{"compound": "CoMo2Ni", "space_group": "P4/mmm, no. 123", "system": "same cell size and shape as Mo2RhCo", "method": "r2SCAN+rVV10", "remark": "doubtful", "Fermi-surface average of v_F [10⁵ m/s]": 3.942}
{"compound": "Al2MnV", "space_group": "P4/mmm, no. 123", "method": "OFR2", "remark": "doubtful", "Fermi-surface average of v_F [10⁵ m/s]": 2.883}
{"compound": "GaNi3", "space_group": "I4/mmm, no. 139", "system": "+1.5% uniaxial strain parallel to [110]", "method": "DFT-PBEsol", "Fermi-surface average of v_F [10⁵ m/s]": 1.821, "E(ε) − E(0) [meV atom⁻¹]": 0.956, "applied uniaxial stress (σ > 0 for tension) [GPa]": 2.137}
{"compound": "In2Pb", "space_group": "Fm-3m", "method": "DFT-PBEsol", "Fermi-surface average of v_F [10⁵ m/s]": 7.735}
{"compound": "BrEu2P", "space_group": "R-3m, no. 166", "system": "+2% uniaxial strain parallel to [11-20]", "method": "DFT-PBEsol", "Fermi-surface average of v_F [10⁵ m/s]": 0.459, "spin polarization ratio near the Fermi energy [%]": 95.56, "maximum local spin moment [μ_B]": 6.565, "E(ε) − E(0) [meV atom⁻¹]": 1.830, "applied uniaxial stress (σ > 0 for tension) [GPa]": 1.251}
{"compound": "CrNi3", "space_group": "Pmmm", "system": "+1.5% biaxial strain in the (001) plane", "method": "DFT-PBEsol", "Fermi-surface average of v_F [10⁵ m/s]": 2.450, "maximum local spin moment [μ_B]": 0.000, "E(ε) − E(0) [meV atom⁻¹]": 6.439, "average in-plane stress (σ_xx + σ_yy)/2 (tensile > 0) [GPa]": 7.007}
{"compound": "AlAsNSb", "space_group": "P3m1, no. 156", "system": "same cell size and shape as InAlNSb", "method": "BEEF-vdW", "remark": "doubtful", "Fermi-surface average of v_F [10⁵ m/s]": 7.045}
{"compound": "NiTa", "space_group": "Pm-3m, no. 221", "method": "SG4", "remark": "doubtful", "Fermi-surface average of v_F [10⁵ m/s]": 3.429}
{"compound": "L12 Pt3Ag", "space_group": "Pm-3m", "system": "+0.5% uniaxial strain along [110]", "method": "DFT-PBEsol", "Fermi-surface average of v_F [10⁵ m/s]": 4.320, "E(ε) − E(0) [meV atom⁻¹]": 0.169, "applied uniaxial stress (σ > 0 for tension) [GPa]": 0.877}
{"compound": "alpha-CTa2", "system": "under biaxial strain of -1.5% in the (10-10) plane", "method": "SCAN", "remark": "doubtful", "Fermi-surface average of v_F [10⁵ m/s]": 4.409}
{"compound": "Cu3Pt", "space_group": "Pm-3m, no. 221", "system": "-1.5% uniaxial strain parallel to [110]", "method": "hybrid DFT (HSE06)", "remark": "doubtful", "Fermi-surface average of v_F [10⁵ m/s]": 8.364}
{"compound": "PdSi2Ti", "space_group": "P4/mmm, no. 123", "system": "under biaxial strain of +2% in the (001) plane", "method": "r2SCAN+rVV10", "remark": "doubtful", "Fermi-surface average of v_F [10⁵ m/s]": 4.506}